Computed values

We ran CCSD(T)//ωB97X-D3(BJ) on dissociative electron ionisation of an isolated ReO3Br molecule into ReO2Br⁺, atomic oxygen and 2 outgoing electrons (remark: not checked against measurements; some of this molecule's thresholds have a large triples correction) and found that its thermochemical threshold energy at 0 K is 15.54 eV. When the polar dissociation of an isolated Ru(CO)2(PH3) molecule to Ru(CO)(PH3)⁻ and CO⁺ by electron impact is calculated with ωB97M-V//ωB97X-D3(BJ) (remark: not checked against measurements), the thermochemical threshold energy at 0 K is 15.05 eV. When the appearance of I⁺ from gaseous RhOI2 under electron impact (co-products: RhOI + 2 e⁻) is calculated with r²SCAN-D4//ωB97X-D3(BJ) (remark: not checked against measurements; includes a large, rough spin-orbit shift), the thermochemical threshold energy at 0 K is 12.68 eV. We ran CCSD(T)//ωB97X-D3(BJ) on electron-attachment-induced dissociation of gaseous WO into O⁻ and a neutral tungsten atom (remark: not checked against measurements; some of this molecule's thresholds have a large triples correction; includes a large, rough spin-orbit shift; a ground state's spin is unsure) and found that its thermochemical threshold energy at 0 K is 6.01 eV. We ran r²SCAN-D4//ωB97X-D3(BJ) on the gas-phase dissociative ionization e⁻ + GeCl2(thf) → GeCl(thf) + Cl⁺ + 2 e⁻ (thf: tetrahydrofuran) (remark: not checked against measurements) and found that its thermochemical threshold energy at 0 K is 17.19 eV. We ran CCSD(T)//ωB97X-D3(BJ) on the gas-phase ion-pair formation e⁻ + AsH(OMe) → As(OMe)⁺ + H⁻ + e⁻ (remark: not checked against measurements) and found that its thermochemical threshold energy at 0 K is 10.10 eV. When dissociative electron ionisation of an isolated WF4(OH) molecule into WF3(OH)⁺, atomic fluorine and 2 outgoing electrons is calculated with ωB97M-V//ωB97X-D3(BJ) (remark: not checked against measurements), the thermochemical threshold energy at 0 K is 13.14 eV. We ran ωB97M-V//ωB97X-D3(BJ) on the gas-phase dissociative ionization e⁻ + Zr(MeCp)Me(OMe) → Zr(MeCp)Me⁺ + OCH3 + 2 e⁻ (remark: not checked against measurements) and found that its thermochemical threshold energy at 0 K is 10.73 eV. We ran ωB97M-V//ωB97X-D3(BJ) on the gas-phase dissociative electron attachment e⁻ + CoMe(CO) → Co(CO) + CH3⁻ (remark: not checked against measurements; spin-contaminated) and found that its thermochemical threshold energy at 0 K is 2.75 eV. When the gas-phase dissociative electron attachment e⁻ + GaMe2F → GaMeF + CH3⁻ is calculated with B2GP-PLYP-D3(BJ)//ωB97X-D3(BJ) (remark: not checked against measurements), the thermochemical threshold energy at 0 K is 3.21 eV. We ran CCSD(T)//ωB97X-D3(BJ) on ion-pair dissociation of gaseous RhH into Rh⁺ and H⁻ by electron impact (remark: not checked against measurements; an atom's spin-orbit lowering may be too small) and found that its thermochemical threshold energy at 0 K is 9.60 eV. When the gas-phase dissociative electron attachment e⁻ + Nb(NtBu)Cl3 → NbCl3⁻ + NtBu is calculated with ωB97M-V//ωB97X-D3(BJ) (remark: not checked against measurements), the thermochemical threshold energy at 0 K is 3.29 eV. When the F-loss channel giving CH3CCH2⁻ in DEA to gaseous CH3CF=CH2 (parent molecule: 2-fluoropropene) is calculated with r²SCAN-D4//ωB97X-D3(BJ) (remark: not checked against measurements), the thermochemical threshold energy at 0 K is 4.76 eV. When the gas-phase dissociative electron attachment e⁻ + iBu → iPr⁻ + CH2 (parent molecule: isobutyl radical) is calculated with B2GP-PLYP-D3(BJ)//ωB97X-D3(BJ) (remark: not checked against measurements), the thermochemical threshold energy at 0 K is 4.37 eV. We ran ωB97M-V//ωB97X-D3(BJ) on the appearance of O⁺ from gaseous PO2Cl under electron impact (co-products: POCl + 2 e⁻) (remark: not checked against measurements) and found that its thermochemical threshold energy at 0 K is 18.57 eV. We ran B2GP-PLYP-D3(BJ)//ωB97X-D3(BJ) on the gas-phase dissociative ionization e⁻ + SiMe2Ph → SiMePh + CH3⁺ + 2 e⁻ (remark: not checked against measurements) and found that its thermochemical threshold energy at 0 K is 12.39 eV. When the gas-phase electron-impact dissociative ionization Ru(CO)4 + e⁻ → CO⁺ + Ru(CO)3 + 2e⁻ is calculated with ωB97M-V//ωB97X-D3(BJ) (remark: not checked against measurements), the thermochemical threshold energy at 0 K is 15.83 eV. We ran CCSD(T)//ωB97X-D3(BJ) on the gas-phase dissociative ionization e⁻ + GaHMe → GaMe⁺ + H + 2 e⁻ (remark: not checked against measurements) and found that its thermochemical threshold energy at 0 K is 9.44 eV. When the gas-phase dissociative ionization e⁻ + RhF2 → RhF⁺ + F + 2 e⁻ is calculated with PBE0-D3(BJ)//ωB97X-D3(BJ) (remark: not checked against measurements), the thermochemical threshold energy at 0 K is 13.46 eV. We ran B2GP-PLYP-D3(BJ)//ωB97X-D3(BJ) on the gas-phase ion-pair formation e⁻ + SiH(OEt)3 → SiH(OEt)2⁺ + OEt⁻ + e⁻ (remark: not checked against measurements) and found that its thermochemical threshold energy at 0 K is 9.67 eV. We ran CCSD(T)//ωB97X-D3(BJ) on the gas-phase dissociative electron attachment e⁻ + CuF → Cu⁻ + F (remark: not checked against measurements) and found that its thermochemical threshold energy at 0 K is 3.02 eV. We ran PBE0-D3(BJ)//ωB97X-D3(BJ) on the gas-phase dissociative electron attachment e⁻ + SnMe2I → SnMe2 + I⁻ (remark: not checked against measurements) and found that its thermochemical threshold energy at 0 K is -1.00 eV. We ran CCSD(T)//ωB97X-D3(BJ) on dissociative electron ionisation of an isolated SnCl2Br2 molecule into SnClBr2⁺, atomic chlorine and 2 outgoing electrons (remark: not checked against measurements) and found that its thermochemical threshold energy at 0 K is 11.88 eV. We ran B2GP-PLYP-D3(BJ)//ωB97X-D3(BJ) on the gas-phase dissociative electron attachment e⁻ + MoO(Me-amd) → MoO⁻ + Me-amd (Me-amd: N,N'-dimethylacetamidinato) (remark: not checked against measurements; a ground state's spin is unsure) and found that its thermochemical threshold energy at 0 K is 3.78 eV. We ran PBE0-D3(BJ)//ωB97X-D3(BJ) on the reaction NbO2(OH)(g) + e⁻ → NbO(OH)⁻(g) + O(g) (remark: not checked against measurements; a ground state's spin is unsure) and found that its thermochemical threshold energy at 0 K is 5.48 eV. When the gas-phase dissociative electron attachment e⁻ + 2-C5F8 → C2F5⁻ + CF3CC (parent molecule: octafluoro-2-pentyne) is calculated with B2GP-PLYP-D3(BJ)//ωB97X-D3(BJ) (remark: not checked against measurements), the thermochemical threshold energy at 0 K is 3.50 eV. We ran r²SCAN-D4//ωB97X-D3(BJ) on the formation of the SiHSiH⁺/H⁻ ion pair in electron collisions with free Si2H3 molecules (parent molecule: disilenyl radical) (remark: not checked against measurements) and found that its thermochemical threshold energy at 0 K is 9.57 eV. We ran CCSD(T)//ωB97X-D3(BJ) on the gas-phase dissociative ionization e⁻ + SiMe2(OMe) → SiMe(OMe)⁺ + CH3 + 2 e⁻ (remark: not checked against measurements) and found that its thermochemical threshold energy at 0 K is 10.14 eV. When the gas-phase dissociative ionization e⁻ + BH(OMe)2 → BH(OMe)⁺ + OCH3 + 2 e⁻ is calculated with PBE0-D3(BJ)//ωB97X-D3(BJ) (remark: not checked against measurements), the thermochemical threshold energy at 0 K is 12.05 eV. When the gas-phase dissociative ionization e⁻ + Te(iPr)F → TeF + iPr⁺ + 2 e⁻ is calculated with r²SCAN-D4//ωB97X-D3(BJ) (remark: not checked against measurements), the thermochemical threshold energy at 0 K is 9.38 eV. When the gas-phase dissociative ionization e⁻ + Ga(acac) → Ga⁺ + acac + 2 e⁻ (acac: acetylacetonato) is calculated with PBE0-D3(BJ)//ωB97X-D3(BJ) (remark: not checked against measurements), the thermochemical threshold energy at 0 K is 10.29 eV. We ran CCSD(T)//ωB97X-D3(BJ) on the gas-phase dissociative electron attachment e⁻ + GeMe(NH2) → GeMe⁻ + NH2 (remark: not checked against measurements) and found that its thermochemical threshold energy at 0 K is 2.97 eV.